DFT results

Within r²SCAN, C bound to the Rh vacancy in RhAl intermetallic (Pm-3m, no. 221) (4 Al and 1 Rh around the carbon atom) is found to have a shortest carbon-aluminum distance of 2.00 Å, a shortest carbon-rhodium distance of 2.11 Å and an off-centre distance of carbon from the closest ideal rhodium site (vacated) of 1.14 Å.
C bound to the Cu vacancy in CuAl2 intermetallic (I4/mcm, no. 140) (carbon with 5 Al in its first coordination shell) was studied in r²SCAN, where its shortest carbon-aluminum distance equals 1.93 Å, its separation between C and the nearest non-vacant Al site of the ideal lattice equals 1.53 Å and its d(C–nearest vacant Cu site) equals 2.6 Å.
C bound to the Au vacancy in AuAl2 intermetallic (Fm-3m, no. 225) (carbon with 6 Al in its first coordination shell) was studied in r²SCAN, where its shortest carbon-aluminum distance equals 2.21 Å and its off-centre distance of carbon from the closest ideal gold site (vacated) equals 0.38 Å.
Within r²SCAN, diffusion of interstitial C in TiAl3 intermetallic (I4/mmm, no. 139) (C adjacent to 4 Al and 2 Ti at the highest saddle for diffusion parallel to the (001) plane) is found to have a shortest carbon-aluminum distance of 1.86 Å, a shortest carbon-titanium distance of 2.19 Å, a separation of the carbon atom from the closest ideal C-neighboring aluminum lattice site of 1.39 Å and a jump length of C of 2.95 Å.